Simulation summary

titanium vanadium carbide Ti3V2C5 (C2/m), (0 1 0) surface plane, t_film = 4.2 Å / HSE06 (remark: doubtful: it includes the strain energy of another functional's geometry) / specific surface energy 1.83 J m-2
Y3Pt2PdIn2Sn (Amm2), (0 1 0) surface plane, t_film = 19.9 Å / PBEsol / specific surface energy 1.60 J m-2
ScAg2Zn intermetallic (Cmcm), (0 0 1) surface plane, t_film = 4.6 Å / LDA (remark: doubtful: it includes the strain energy of another functional's geometry) / specific surface energy 1.56 J m-2
Cu2AlBSe4 (I-4), (1 0 0) surface plane, t_film = 10.8 Å / HISS+SOC (remark: doubtful: it includes the strain energy of another functional's geometry) / specific surface energy 0.96 J m-2
SrYO (C2/m), (001) surface, 7.8 Å film / GAM (remark: doubtful: it includes the strain energy of another functional's geometry) / specific surface energy 0.69 J m-2
CrNi5 intermetallic (P-62m), (10-10) surface plane, t_film = 14.7 Å / SevenNet-l3i5 (machine-learned potential) / specific surface energy 2.73 J m-2
Ti2Ge (P63/mmc), (11-20) surface, 13.4 Å film / PBEsol / specific surface energy 1.88 J m-2
ZnVO3 (P-1), (001) surface, 15.0 Å film / vdW-DF-C09 (remark: doubtful: it includes the strain energy of another functional's geometry) / specific surface energy 0.67 J m-2
tantalum niobium carbide TaNbC2 (I41/amd), (0 0 1) surface plane, t_film = 11.1 Å / PET-OMAD-S (machine-learned potential) / specific surface energy 1.56 J m-2
BaCa2P2 (P-3m1), (10-11) surface, 7.2 Å film / r²SCAN / specific surface energy 0.50 J m-2
Ca2ZnGa6 intermetallic (C2/m), (1 1 0) surface plane, t_film = 10.1 Å / r2SCAN+D3(BJ) (remark: doubtful: it includes the strain energy of another functional's geometry) / specific surface energy 1.03 J m-2
Sn6S2SeTe3 (C2/m), (0 1 0) surface plane, t_film = 19.3 Å / PBEsol / specific surface energy 0.37 J m-2